Calculated properties

Within r2SCAN+rVV10, the band of the Si-H stretch of SiH bonded to three Si (3 modes per cell) at the reacting site after the step Si-H* + MoO2Cl2 → Si-MoO2Cl* + HCl on Si(111), with one H on each top Si atom (1.2 nm² cell) (remark: the product may have lower forms) is found to have a harmonic wavenumber of the band's lowest mode of 2165 cm-1 and a harmonic wavenumber of the band's highest mode of 2174 cm-1.

Within r2SCAN+rVV10, the band of the antisymmetric deformation of CH3 bonded to Si (18 modes per cell) on amorphous SiO$_2$ with surface trimethylsilyloxy (2.1 nm⁻²) and OH (2.1 nm⁻²) species (1.5 nm² cell) (remark: such values missed their lab check in r2SCAN+rVV10; one small patch, and a learned potential made the glass) is found to have a harmonic wavenumber of the band's lowest mode of 1424 cm-1 and a harmonic wavenumber of the band's highest mode of 1462 cm-1.